{"compound": "nitrogen dangling bond with three Ga neighbours plus an added F atom, near the interface of a HfO₂ on GaN(0001) stack", "system": "1.2 Å into the GaN from interface 2, the N face, (000-1), of GaN against HfO2", "method": "HISS", "remark": "one site in one model; a lower structure may be missing; the passivant doesn't stay bonded at the defect; the defect moves or rebonds away from this site; its depth differs with its charge; the same calculation in HSE06 missed its lab check", "trap energy E_T − E_V for the -1/-2 transition, with respect to the GaN valence band [eV]": 1.85}
{"compound": "monoclinic (P21/c) HfO2 with Lu on 6.25% of the cation sites and compensating vacancies on 1.56% of the O sites", "system": "clamped to the polar phase's (111) plane at 0% biaxial strain, in its own lowest orientation, one quasi-random Hf30Lu2O63 cell", "method": "r2SCAN+rVV10", "remark": "the monoclinic phase is strongly distorted", "calculated density [g/cc]": 9.937, "effective infrared-active mode frequency [cm-1]": 252}
{"compound": "zinc-doped InAlP₂ (P-4m2) containing 6.8×10²⁰ cm⁻³ of substitutional Zn_In (6.25% of that sublattice)", "system": "ordered alloy, periodic array of neutral dopants, at the undoped r2SCAN lattice, no spin-orbit coupling", "method": "HSE06 on r2SCAN geometries", "remark": "this method missed its lab check", "rigid-band optical effective mass of the undoped host along the c axis at the same hole density [m_e]": 0.710, "optical mass for E ⊥ c in the rigid-band model of the undoped crystal at matched hole density [m_e]": 0.606}
{"compound": "SiIOH(a) → SiOH(a) + I(a) on the Si-terminated (110) face of Mo₅Si₃", "method": "optB88-vdW//rev-vdW-DF2", "remark": "not checked against measurements", "surface reaction energy ΔE, each adsorbate in its own cell [eV]": -0.60}
{"compound": "F/NH-terminated β-Si₃N₄(0001) (6.0 F/nm², 6.0 NH/nm²)", "system": "etch step (*N)2SiF2 + CHF3(g) → (*N)SiF3 + *N(CHF2) (CHF3 breaking the Si-N back bond; once the site has reacted with 1 HF; the site also has a dative bond to *NH2), 1.50 nm² cell", "method": "rev-vdW-DF2//r2SCAN+rVV10", "remark": "r2SCAN+rVV10 missed its lab check on barriers", "ΔE‡ relative to the adsorbed reactants [eV]": 2.56, "TS energy relative to isolated reactants [eV]": 2.33, "backward barrier [eV]": 1.96, "overall forward barrier (maximum energy rise between any two states in reaction order) [eV]": 2.56}
{"compound": "diamond cubic Si", "space_group": "Fd-3m", "system": "Cd on Si's site, net spin 3 μB at charge +1 and 2 μB at charge 0", "method": "r2SCAN meta-GGA", "remark": "the spin is unsure; one charge would lose its carrier to a band; this method missed its lab check", "donor level (+/0) above E_v [eV]": 0.00, "donor level (+/0) below E_c [eV]": 0.78}
{"compound": "amorphous oxide of Ga and Zn in the atomic ratio 5:1", "system": "O atom (bonded to 3 Ga; 2.68 Å from the defect) at an O vacancy with one H 3.9 Å away (charge +1; as H on metal; the missing O was bonded to 3 Ga; the metals nearest to the vacant site are Ga at 1.8 Å, Ga at 2.1 Å, Ga at 2.4 Å, Ga at 2.9 Å and Ga at 3.2 Å)", "method": "r2SCAN meta-GGA", "remark": "such values missed their lab check; a learned potential made the glass", "¹⁷O quadrupolar coupling constant C_Q [MHz]": 5.44, "asymmetry η_Q of the quadrupole coupling tensor": 0.28}
{"compound": "diamond(111), with one H on each top C atom, after adsorbing 13.7 H per nm²", "system": "0.88 nm² cell", "method": "r2SCAN+rVV10", "remark": "a rebuilt layer, which a real surface needn't reach", "average Bader charge before modification on lifted surface C bonded to 2 added H [e]": 0.02, "mean Bader charge after the modification, lifted surface C bonded to 2 H of the added atoms [e]": 0.06, "C–C distance prior to modification, averaged over the intact back bonds of a lifted surface C that ends up bound to 2 added H [Å]": 1.532, "mean length after the modification step of the back bonds to carbon that remain intact, at a lifted surface carbon atom bonded to 2 of the added hydrogen atoms [Å]": 1.520}
{"compound": "Mo((CH₃)₃CN)2(N(CH₃)₂)2* → Mo((CH₃)₃CN)2(N(CH₃)₂)* + N(CH₃)₂* on Mo(321) with 5.4 CH₃/nm² preadsorbed", "system": "1.67 nm² cell", "method": "harmonic transition-state theory on optB88-vdW//rev-vdW-DF2", "remark": "the same calculation in rev-vdW-DF2 missed its lab check on clean surfaces' barriers; the barrier may be far too high, as the path may not begin at the reactant's lowest pose; the saddle has no imaginary mode on a rigid slab; the layer rearranges into a higher form than its reference, and a lower one may exist; the search may have missed a lower arrangement of the layer; may be too fast, as any rise to the separated fragments isn't counted", "log10 of the reactive sticking coefficient at 300 °C, neglecting site blocking by the layer": -4.3}
{"compound": "the gas-phase protolysis Si(OCH3)3(OH) + H2O → Si(OCH3)2(OH)2 + CH3OH", "method": "CCSD(T)//ωB97X-D3(BJ)", "heat of reaction ΔH at 298 K [kJ mol⁻¹]": 4.3}
{"compound": "reaction Co(acac)3* → Co(CH3C(O)CC(CH3)O)(acac)2* + H* on Co/Si-terminated CoSi2(110)", "system": "acac: acetylacetonate", "method": "optB88-vdW//rev-vdW-DF2", "remark": "the same calculation in rev-vdW-DF2 missed its lab check", "E_a from the adsorbed reactant [eV]": 0.81, "transition-state energy referenced to the vapor-phase reactant [eV]": -1.20}
{"compound": "Si_Ti-doped cubic SrTiO₃ (Pm-3m) at 3.7% Ti-site occupancy (6.2×10^20 cm^-3)", "system": "periodic array of neutral dopants, at the undoped r2SCAN lattice, no spin-orbit coupling", "method": "TASK on r2SCAN geometries", "remark": "not checked against measurements", "number of free charge carriers in the host bands per impurity atom": 0.00}
{"compound": "(0001) surface of α-quartz SiO₂ with 9.7 geminal silanols per nm², after 9.7 OH/nm² have been substituted by Cl", "system": "one impact of a neutral 50 eV Ar atom, incident along the normal, aimed at a point 0.1 Å from the highest Si atom, on a line that passes 1.31 Å from Cl 1.5 Å above the top and 0.10 Å from Si at the top, slab at 0 K, at the moment of the greatest force on the projectile", "method": "r2SCAN+rVV10 on r2SCAN geometries", "remark": "not checked against measurements; one trajectory, not a mean", "potential energy V (zero for the slab at rest with the projectile far away) [eV]": 17.65}
{"compound": "diffusion of the pair of substitutional Cu and a vacancy on Ni sites in bulk MnP-type NiSi", "method": "RPBE", "remark": "not checked against measurements", "diffusion barrier [eV]": 2.30}
{"compound": "hexagonal GaN", "system": "oxygen–hydrogen complex (O_N–Hᵢ), net spin 0 μB at charge +2 and 1 μB at charge +1, in a metastable form at charge +2", "method": "HSE06 hybrid DFT", "remark": "one charge is never the lowest (negative U); the pair isn't bound at some charges; such values missed their lab check", "energy released on relaxing charge state +2 from the equilibrium geometry of charge state +1 to its own [eV]": 1.13, "HR factor, q = +2, starting at the q = +1 geometry": 41, "effective phonon frequency ħΩ for charge state +2 in the +2/+1 configuration coordinate diagram [meV]": 25, "effective phonon frequency ħΩ for charge state +1 in the +2/+1 configuration coordinate diagram [meV]": 25, "photoluminescence linewidth at 0 K for recombination of a valence-band hole with the defect in charge state +1 [eV]": 0.44}
{"compound": "monoclinic HfO₂", "space_group": "P2₁/c", "system": "hafnium–oxygen divacancy (V_Hf–V_O), on the O site with 3 Hf neighbours at a mean 2.08 Å, net spin 2 μB at charge +2 and 1 μB at charge +1", "method": "r2SCAN meta-GGA", "remark": "one charge would lose its carrier to a band; the host also self-traps holes; such energies were too low in their lab check", "optical ionization energy (vertical) for hole detrapping from charge +2 [eV]": 1.19}
{"compound": "pristine (101̄0)-oriented slab of wurtzite-phase ZnO", "system": "O atom (in ClMoO2; bonded to Mo) of reacted MoO2Cl2 (split into ClMoO2 (on O and Zn) and Cl (on Zn)), coverage 0.75 per nm²", "method": "HSE06 ΔSCF on r2SCAN+rVV10 geometries", "remark": "its lab check passed, but had no case like this; other products may be lower", "O 1s core ionization energy (relative to the vacuum level of the surface with no adsorbate, calibrated using one experimental peak) [eV]": 535.98, "O 1s binding energy shift relative to the substrate peak [eV]": 0.61}
{"compound": "interfacial N dangling bond backed by two Ga and one Al, with H added, in Si₃N₄ on the polar faces of Al₀.₂₅Ga₀.₇₅N", "system": "1.0 Å into the Al0.25Ga0.75N from interface 2, the N face, (000-1), of Al0.25Ga0.75N against Si3N4", "method": "HSE06 hybrid DFT", "remark": "one site in one model; a nearby site is lower; a lower state of another sort isn't counted; a lower structure may be missing; a form with H as a separate proton is probably lower; not checked against measurements", "E_bind of H (isolated-atom reference, positive = stable against loss of the atom), same charge 0 with and without the atom [eV]": 4.24}
{"compound": "polar orthorhombic (Pca21) Hf0.5Zr0.5O2 with La on 3.12% of the cation sites and P on 3.12% of the cation sites", "system": "stress-free, one quasi-random Hf15Zr15LaPO64 cell, uniform polarization reversal with the polar and spacer layers swapping roles", "method": "r2SCAN+rVV10", "V/N_cation at the transition state [Å^3]": 34.10, "calculated energy gap (at the transition state) [eV]": 4.42}
{"compound": "gaseous MoCl3(NCMe)2", "system": "name: bis(acetonitrile)trichloromolybdenum", "method": "G0W0@ωB97X-D3(BJ)//ωB97X-D3(BJ)", "remark": "not checked against measurements", "negative of the energy of occupied level 7 relative to vacuum, counted from the highest, degenerate levels grouped [eV]": 10.5, "negative of the energy of occupied level 8 relative to vacuum, counted from the highest, degenerate levels grouped [eV]": 10.8, "negative of the energy of occupied level 9 relative to vacuum, counted from the highest, degenerate levels grouped [eV]": 10.9, "negative of the energy of occupied level 10 relative to vacuum, counted from the highest, degenerate levels grouped [eV]": 11.4, "negative of the energy of occupied level 11 relative to vacuum, counted from the highest, degenerate levels grouped [eV]": 11.6, "negative of the energy of occupied level 12 relative to vacuum, counted from the highest, degenerate levels grouped [eV]": 11.8}
{"compound": "beta-Ga₂O₃", "system": "hafnium–zinc complex (Hf_Ga–Zn_Ga), charge 0, on the Ga site with 6 O at 1.94 to 2.07 Å", "method": "r2SCAN meta-GGA", "Bader effective charge of an individual Ga atom at a distance of 2.8 Å from the defect center [e]": 2.00, "Bader effective charge of an individual O atom at a distance of 3.3 Å from the defect center [e]": -1.29, "O Bader charge averaged over 2 atoms located 3.4 Å from the center of the defect [e]": -1.31, "Bader effective charge of an individual O atom at a distance of 3.5 Å from the defect center [e]": -1.34, "Bader effective charge of an individual Ga atom at a distance of 4.0 Å from the defect center [e]": 2.00, "Bader effective charge of an individual Ga atom at a distance of 4.5 Å from the defect center [e]": 2.00}
{"compound": "a shorted capacitor of wurtzite Al0.75Y0.25N (0001) between Ta-ended TaC(111) electrodes", "system": "8 cation planes thick, ordered alloy with zigzag chains of the rarer cation, rock-salt TaC strained to fit the film, abrupt single-domain model, planes counted from the interface that the polarization points away from", "method": "r2SCAN+rVV10", "remark": "not checked against measurements; the electrode is strained by up to 6.2%", "average Bader charge of the cations in cation plane 1 [e]": 2.26, "average Bader charge of the cations in cation plane 2 [e]": 2.28, "average Bader charge of the cations in cation plane 3 [e]": 2.28, "average Bader charge of the cations in cation plane 4 [e]": 2.28, "average Bader charge of the cations in cation plane 5 [e]": 2.28, "average Bader charge of the cations in cation plane 6 [e]": 2.28}
{"compound": "protolytic elimination of HF from IrF₆ + PH₃ to form Ir(PH₂)F₅ in the gas phase", "method": "transition-state theory with Eckart tunneling on PW6B95-D3(BJ)//ωB97X-D3(BJ)", "remark": "the same calculation in ωB97M-V missed its lab check on rates; needs a change of spin, so may be far slower; a path in another spin may be far faster; strong spin-orbit coupling is left out", "log10 k_inf (quartet channel, T = 100 °C, k_inf in cm3 molecule-1 s-1)": -14.4, "log10 k_inf (quartet channel, T = 200 °C, k_inf in cm3 molecule-1 s-1)": -13.6, "log10 k_inf (quartet channel, T = 300 °C, k_inf in cm3 molecule-1 s-1)": -13.0, "log10 k_inf (quartet channel, T = 400 °C, k_inf in cm3 molecule-1 s-1)": -12.6}
{"compound": "freestanding (112)-oriented tetragonal ZrO₂ (P42/nmc) thin film with a thickness of 8 cation layers", "system": "indexed on a 3.6 × 3.6 × 5.2 Å cell, with 4 H2O taken up on each face per 37 Å² cell", "method": "r2SCAN+rVV10", "remark": "this method missed its lab check; the bare film is only metastable; it may have no barrier to the lower form; only metastable", "reaction energy per H₂O taken up by the bare film (negative if exothermic) [eV]": -1.461}
{"compound": "Rh substituting for one Ru atom at a depth of 4.2 Å in Al/Ru-terminated RuAl(110)", "method": "RPBE on rescaled rev-vdW-DF2 geometries", "remark": "the same calculation in rev-vdW-DF2 missed its lab check on pure metals", "substitution energy of Rh for Ru relative to bulk Rh and bulk Ru [eV]": -0.97}
{"compound": "F_O-doped MgZnO₂ (Pmc21) at 6.25% site fraction, 2.6×10²¹ F/cm³", "system": "ordered alloy, periodic array of neutral dopants, site beside 2 Mg and 2 Zn, at the undoped r2SCAN lattice, site symmetry m, no spin-orbit coupling", "method": "TASK on r2SCAN geometries", "remark": "not checked against measurements; another form is close in energy, and other methods may prefer it", "Fermi level relative to the conduction band minimum in the rigid-band model of the undoped host with the same number of electrons [eV]": 1.484, "DOS at the Fermi level in the rigid-band approximation (undoped host, same electron density) [per eV per cm³]": 3.4e+21}
{"compound": "amorphous phase of In-Ga-Zn-O with 3:2:1 cation stoichiometry", "system": "O atom (bonded to 3 In and 1 Zn; 2.98 Å from the defect) at an O vacancy (charge +2; the missing O was bonded to 2 In, 1 Ga and 1 Zn; nearest metals In at 2.4 Å, In at 2.5 Å, Ga at 2.6 Å, Zn at 2.9 Å and Zn at 3.0 Å)", "method": "HSE06 on r2SCAN geometries", "remark": "such values missed their lab check; a learned potential made the glass", "¹⁷O quadrupolar coupling constant C_Q [MHz]": -3.74}
{"compound": "the gas-phase silylation Co(EtCp)2 + SiH4 → Co(EtCp)(SiH3) + EtCpH", "system": "EtCpH: 1-ethylcyclopentadiene", "method": "PBE0-D3(BJ)//ωB97X-D3(BJ)", "remark": "not checked against measurements; the saddle lies below the separated products; part of the path wasn't followed, so the barrier may be higher", "enthalpy of activation at 298 K (doublet pathway, from separated reactants) [kJ mol⁻¹]": 109.9}
{"compound": "CH3 adsorbed on Ni-terminated δ-Ni2Si(100) (axes b < a < c) precovered with 22.9 Ni per nm²", "system": "1.05 nm² cell", "method": "r2SCAN+rVV10//rev-vdW-DF2", "remark": "the same calculation in rev-vdW-DF2 missed its lab check on clean surfaces; may include the slab's own magnetism", "E_ads (negative if bound) [eV]": -2.23, "ΔE_ads relative to the clean surface (positive = weaker adsorption) [eV]": -0.08}
{"compound": "Ge monomer on Rh(111)", "method": "DFT (PBEsol)", "nearest-neighbor Rh distance at the saddle point of the minimum-barrier hop [Å]": 2.35, "height h at the TS of the most favorable hop, above the top atom of the clean surface [Å]": 1.91, "Bader charge at the transition state for the most favourable hop [e]": 0.42, "magnitude of the adatom's Hirshfeld spin moment at the transition state of the lowest-barrier hop [Bohr magnetons]": 0.00}
{"compound": "amorphous Ga-Zn oxide (Ga:Zn = 1:2)", "system": "O atom (bonded to 1 Ga and 2 Zn; 2.62 Å from the defect) at an O vacancy holding two H (charge 0; as two H on metals; the missing O was bonded to 1 Ga and 3 Zn; nearest metals Ga at 1.7 Å, Zn at 2.2 Å, Zn at 2.4 Å, Zn at 2.5 Å and Zn at 3.3 Å)", "method": "HSE06 on r2SCAN geometries", "remark": "such values missed their lab check; a learned potential made the glass; includes a lasting rearrangement of the glass", "¹⁷O quadrupolar coupling constant C_Q [MHz]": 5.16}
{"compound": "monoclinic (P21/c) Hf0.5Zr0.5O2 with Sr on 6.25% of the cation sites and compensating vacancies on 3.12% of the O sites", "system": "clamped to the polar phase's (001) plane at +2% biaxial strain, in its own lowest orientation, one quasi-random Hf15Zr15Sr2O62 cell", "method": "r2SCAN+rVV10", "average dynamical charge of Sr, Born (transverse) [e]": 2.68, "average dynamical charge of Hf, Born (transverse) [e]": 5.13, "average dynamical charge of Zr, Born (transverse) [e]": 5.19, "average dynamical charge of O, Born (transverse) [e]": -2.58}